Computed values

r2SCAN + Boltzmann transport with a constant mean free path predicts that B31 NiSi (r2SCAN-optimized geometry with lattice parameters b < a < c) (remark: this method missed its lab check) has an ordinary weak-field Hall coefficient at 295 K (negative if electron-like) (field along a) of 0.792 ×10⁻¹⁰ m³/C, an ordinary weak-field Hall coefficient at 295 K (negative if electron-like) (field along b) of -3.82 ×10⁻¹⁰ m³/C, an ordinary weak-field Hall coefficient at 295 K (negative if electron-like) (field along c) of 0.402 ×10⁻¹⁰ m³/C and an ordinary weak-field Hall coefficient at 295 K (negative if electron-like) (averaged over directions) of -0.874 ×10⁻¹⁰ m³/C.
PBEsol + Boltzmann transport with a constant mean free path gives Ir₃ScB in Pm3̄m (cell and coordinates from the r²SCAN meta-GGA) (remark: the same calculation in r2SCAN missed its lab check) an ordinary weak-field Hall coefficient at 295 K (negative if electron-like) of 0.463 ×10⁻¹⁰ m³/C.
r2SCAN+SOC + Boltzmann transport with a constant mean free path gives ScGe in Cmcm (structure optimized with r2SCAN, axes chosen so that b > a > c) (remark: the same calculation in r2SCAN missed its lab check; so anisotropic that a polycrystal's value can lie far from the mean) an ordinary weak-field Hall coefficient at 295 K (negative if electron-like) (field along a) of -0.668 ×10⁻¹⁰ m³/C, an ordinary weak-field Hall coefficient at 295 K (negative if electron-like) (field along b) of 1.78 ×10⁻¹⁰ m³/C, an ordinary weak-field Hall coefficient at 295 K (negative if electron-like) (field along c) of 6.71 ×10⁻¹⁰ m³/C and an ordinary weak-field Hall coefficient at 295 K (negative if electron-like) (averaged over directions) of 2.60 ×10⁻¹⁰ m³/C.
r2SCAN+SOC + Boltzmann transport with a constant mean free path gives Hg₂Ca₃ in P4/mbm (cell and coordinates from the r²SCAN meta-GGA) (remark: the same calculation in r2SCAN missed its lab check) an ordinary weak-field Hall coefficient at 295 K (negative if electron-like) (field along a) of -1.45 ×10⁻¹⁰ m³/C, an ordinary weak-field Hall coefficient at 295 K (negative if electron-like) (field along c) of 7.88 ×10⁻¹⁰ m³/C and an ordinary weak-field Hall coefficient at 295 K (negative if electron-like) (averaged over directions) of 1.66 ×10⁻¹⁰ m³/C.
r2SCAN + Boltzmann transport with a constant relaxation time predicts that WAl₅ in P6₃22 (cell and coordinates from the r²SCAN meta-GGA) (remark: this method missed its lab check on Hall coefficients for a constant mean free path) has an ordinary weak-field Hall coefficient at 295 K (negative if electron-like) (field along a) of -4.34 ×10⁻¹⁰ m³/C, an ordinary weak-field Hall coefficient at 295 K (negative if electron-like) (field along c) of -1.13 ×10⁻¹⁰ m³/C and an ordinary weak-field Hall coefficient at 295 K (negative if electron-like) (averaged over directions) of -3.27 ×10⁻¹⁰ m³/C.
PBEsol + Boltzmann transport with a constant relaxation time predicts that RuZr₅Sb₃ in P6₃/mcm (cell and coordinates from the r²SCAN meta-GGA) (remark: the same calculation in r2SCAN missed its lab check on Hall coefficients for a constant mean free path; the mean Hall coefficient's sign depends on the scattering that is assumed) has an ordinary weak-field Hall coefficient at 295 K (negative if electron-like) (field along a) of 3.88 ×10⁻¹⁰ m³/C, an ordinary weak-field Hall coefficient at 295 K (negative if electron-like) (field along c) of -10.3 ×10⁻¹⁰ m³/C and an ordinary weak-field Hall coefficient at 295 K (negative if electron-like) (averaged over directions) of -0.850 ×10⁻¹⁰ m³/C.
LAK + Boltzmann transport with a constant mean free path gives Zr2InC MAX phase in P63/mmc (r2SCAN structure) (remark: the same calculation in r2SCAN missed its lab check; the mean Hall coefficient's sign depends on the scattering that is assumed; so anisotropic that a polycrystal's value can lie far from the mean) an ordinary weak-field Hall coefficient at 295 K (negative if electron-like) (field along a) of -0.830 ×10⁻¹⁰ m³/C, an ordinary weak-field Hall coefficient at 295 K (negative if electron-like) (field along c) of 3.93 ×10⁻¹⁰ m³/C and an ordinary weak-field Hall coefficient at 295 K (negative if electron-like) (averaged over directions) of 0.755 ×10⁻¹⁰ m³/C.
r2SCAN + Boltzmann transport with a constant relaxation time gives HfSb₂ in P4/nmm (cell and coordinates from the r²SCAN meta-GGA) (remark: this method missed its lab check on Hall coefficients for a constant mean free path; may not be converged; so anisotropic that a polycrystal's value can lie far from the mean) an ordinary weak-field Hall coefficient at 295 K (negative if electron-like) (field along a) of 0.743 ×10⁻¹⁰ m³/C, an ordinary weak-field Hall coefficient at 295 K (negative if electron-like) (field along c) of 0.330 ×10⁻¹⁰ m³/C and an ordinary weak-field Hall coefficient at 295 K (negative if electron-like) (averaged over directions) of 0.605 ×10⁻¹⁰ m³/C.